Computed values

Compound & Symmetry & Case & Method & Result \\
\hline
In4GaP5 & Imm2 & +1.5% uniaxial strain along [001] & GGA-PBEsol & volume per atom 24.4 Å3/atom \\
GeMnAlO$_{4}$ & Pnma, no. 62 & - & PBE+U & formation energy -2.22 eV per atom \\
HfZrGe$_{2}$ & Cmmm, no. 65 & under an applied pressure of 5 GPa & r²SCAN & volume per atom 18.2 Å3/atom \\
Ni$_{5}$AuSn$_{2}$ & Amm2, no. 38 & uniaxial strain ∥ [010]: -3% & GGA-PBEsol & electronic density of states near the Fermi level (within about 0.2 eV) 0.552 states/eV per atom; E(ε) − E(0) 6.658 meV/atom; longitudinal stress in uniaxial tension (+) or compression (−) -5.762 GPa \\
CsPbBr$_{2}$I & P4/mmm, no. 123 & (100) in-plane biaxial strain of +1.6%, no out-of-plane cell relaxation & PBE+D3 & mean biaxial stress (tension positive) 0.776 GPa \\
MnCoAs & P4/nmm & +1% biaxial strain in the (001) plane & MACE-MPA-0 (machine-learned potential) & E(ε) − E(0) 1.460 meV/atom; mean biaxial stress (tension positive) 1.674 GPa \\
InB$_{7}$N$_{4}$P$_{4}$ & Pmm2, no. 25 & - & DFT-LDA & calculated E$_{gap}$ 0.00 eV \\
L12 ZrIr3 & Pm-3m & +1% biaxial strain in the (001) plane & MACE-MPA-0 (machine-learned potential) & E(ε) − E(0) 4.204 meV/atom; mean biaxial stress (tension positive) 4.167 GPa \\